Simulation summary

According to PET-OMat-S (machine-learned potential), magnesium germanium nitride (P3m1, No. 156) has a heat of formation of -0.43 eV/atom.
According to r2SCAN+rVV10, a sheet of MoSTe (R3m) (1 layer) has a heat of formation of -0.53 eV/atom.
At the MS2 level, RbAlF4 (P4/mbm) (remark: doubtful: it includes the strain energy of another functional's geometry) shows a heat of formation of -3.28 eV/atom.
At the SevenNet-0 (machine-learned potential) level, CoGe3Pd2Ti3 (Amm2, No. 38) shows a heat of formation of -0.71 eV/atom.
According to BLYP, Al3Ru2 (I4/mmm, No. 139) has a heat of formation of -0.70 eV/atom.
At the MACE-MPA-0 (machine-learned potential) level, anti-ThCr2Si2-type BiCe2O2 shows a heat of formation of -2.70 eV/atom.
According to DFT (PBEsol), Pb6S7Sn (R-3m, No. 166) (remark: doubtful: it includes the strain energy of another functional's geometry) has a heat of formation of -0.63 eV/atom.
At the SevenNet-0 (machine-learned potential) level, AlInO3 (Cm, No. 8) shows a heat of formation of -2.18 eV/atom.
At the r2SCAN meta-GGA level, HfZrTi2VN5 (Imm2) (remark: doubtful: it includes the strain energy of another functional's geometry) shows a heat of formation of -1.75 eV/atom.
According to DFT (PBE), GeSiCSn (P3m1) has a heat of formation of 0.39 eV/atom.
According to PBE+D3(BJ), a sheet of TaWS4 (Cm) (1 layer) has a heat of formation of -0.96 eV/atom.
According to MACE-MPA-0 (machine-learned potential), cadmium indium selenide (I-42m, No. 121) has a heat of formation of -0.59 eV/atom.
According to r2SCAN meta-GGA, CoCuSi2 (Pmc21) (remark: doubtful: it includes the strain energy of another functional's geometry) has a heat of formation of -0.16 eV/atom.
At the PET-OMAD-S (machine-learned potential) level, MgAgN (Pnma) shows a heat of formation of -0.03 eV/atom.
According to DFT (PBE), HfN8Sn3Zr2 (C2/m, No. 12) has a heat of formation of -0.59 eV/atom.
At the PBE+D3(BJ) level, Zn3GaAlN4 (Cc) shows a heat of formation of -0.38 eV/atom.
At the PET-OMat-S (machine-learned potential) level, HfSi2Zr (P21/c, No. 14) shows a heat of formation of -0.88 eV/atom.
At the DFT-LDA level, CoPdNi (P-3m1) (remark: doubtful: it includes the strain energy of another functional's geometry) shows a heat of formation of 0.12 eV/atom.
According to PBE+D2, a sheet of GeScSbSe4 (R3m) (1 layer) (remark: doubtful: it includes the strain energy of another functional's geometry) has a heat of formation of -0.41 eV/atom.
At the PET-OMat-S (machine-learned potential) level, Zr6CN5 (P-3m1) shows a heat of formation of -1.68 eV/atom.
At the PET-OMat-S (machine-learned potential) level, AlN2Sc (I41/amd, No. 141) shows a heat of formation of -1.50 eV/atom.
According to optB88-vdW, a sheet of BiP2V3C6 (remark: doubtful: it includes the strain energy of another functional's geometry) has a heat of formation of 0.55 eV/atom.
According to DFT (PBEsol), MoTaW3 (Fmm2, No. 42) has a heat of formation of -0.05 eV/atom.
At the DFT (PBE) level, LaP2Ru2 (I4/mmm, No. 139) shows a heat of formation of -1.04 eV/atom.